Simulation summary

At the PET-OMat-S (machine-learned potential) level, tetragonal GeTi<sub>2</sub>SiSb<sub>2</sub> (space group P-4m2) shows an elastic constant C44 of 89.69 GPa, a Poisson's ratio (Hill average) of 0.203, a longitudinal speed of sound in a polycrystal of 5.642 km/s, a transverse speed of sound in a polycrystal of 3.445 km/s and an elastic Debye temperature of 427.3 K.

According to PET-OMat-S (machine-learned potential), rhombohedral Ga<sub>2</sub>AlB<sub>2</sub>P<sub>5</sub> (space group R3m) has an elastic constant C44 of 53.90 GPa, a Poisson's ratio (Hill average) of 0.244, a Vickers hardness (empirical estimate) of 9.284 GPa, a longitudinal speed of sound in a polycrystal of 7.360 km/s, a transverse speed of sound in a polycrystal of 4.285 km/s and an elastic Debye temperature of 550.4 K.

According to PET-OMAD-S (machine-learned potential), NiAu2Zn (space group P4/mmm) has an elastic constant C44 of 71.42 GPa, a Poisson's ratio (Hill average) of 0.358, a longitudinal speed of sound in a polycrystal of 3.878 km/s, a transverse speed of sound in a polycrystal of 1.823 km/s and an elastic Debye temperature of 251.7 K.

At the rVV10 level, cubic LiScNiSn (space group F-43m) shows an elastic constant C44 of 77.26 GPa, a Poisson's ratio (Hill average) of 0.222, a longitudinal speed of sound in a polycrystal of 5.367 km/s, a transverse speed of sound in a polycrystal of 3.210 km/s and an elastic Debye temperature of 419.5 K.

According to MACE-MPA-0 (machine-learned potential), tetragonal LaYCu<sub>2</sub>O<sub>2</sub>Te<sub>2</sub> (space group P4mm) has an elastic constant C44 of 17.57 GPa and a Poisson's ratio (Hill average) of 0.338.

According to PET-OMAD-S (machine-learned potential), tetragonal IrPt (space group P4/nmm) has an elastic constant C44 of 128.2 GPa, a Poisson's ratio (Hill average) of 0.311, a longitudinal speed of sound in a polycrystal of 4.663 km/s, a transverse speed of sound in a polycrystal of 2.444 km/s and an elastic Debye temperature of 333.5 K.

According to MACE-MPA-0 (machine-learned potential), tetragonal Ca<sub>4</sub>AsSbO (space group I4mm) has an elastic constant C44 of 30.25 GPa, a Poisson's ratio (Hill average) of 0.214, a longitudinal speed of sound in a polycrystal of 4.984 km/s, a transverse speed of sound in a polycrystal of 3.005 km/s and an elastic Debye temperature of 338.5 K.

According to PET-OMAD-S (machine-learned potential), rhombohedral CaTaP<sub>2</sub> (space group R-3m) has an elastic constant C44 of 87.04 GPa, a Poisson's ratio (Hill average) of 0.243, a longitudinal speed of sound in a polycrystal of 5.444 km/s, a transverse speed of sound in a polycrystal of 3.172 km/s and an elastic Debye temperature of 394.5 K.

At the PET-OMat-S (machine-learned potential) level, hexagonal ZrNi<sub>2</sub>Zn<sub>3</sub> (space group P6/mmm) shows an elastic constant C44 of 63.38 GPa, a Poisson's ratio (Hill average) of 0.290, a longitudinal speed of sound in a polycrystal of 5.306 km/s, a transverse speed of sound in a polycrystal of 2.886 km/s and an elastic Debye temperature of 394.2 K.

At the PET-OMat-S (machine-learned potential) level, tetragonal Nb<sub>8</sub>Ag (space group I4/mmm) shows an elastic constant C44 of 33.71 GPa, a Poisson's ratio (Hill average) of 0.394, a longitudinal speed of sound in a polycrystal of 4.973 km/s, a transverse speed of sound in a polycrystal of 2.078 km/s and an elastic Debye temperature of 265.6 K.

At the SevenNet-0 (machine-learned potential) level, rhombohedral Sr<sub>2</sub>LaTaO<sub>6</sub> (space group R-3) shows an elastic constant C44 of 36.59 GPa, a Poisson's ratio (Hill average) of 0.324, a longitudinal speed of sound in a polycrystal of 5.207 km/s, a transverse speed of sound in a polycrystal of 2.658 km/s and an elastic Debye temperature of 355.0 K.

According to HSE06, trigonal La<sub>3</sub>As<sub>2</sub>P (space group P-3m1) has an elastic constant C44 of 58.28 GPa, a Poisson's ratio (Hill average) of 0.235, a longitudinal speed of sound in a polycrystal of 4.848 km/s, a transverse speed of sound in a polycrystal of 2.854 km/s and an elastic Debye temperature of 306.9 K.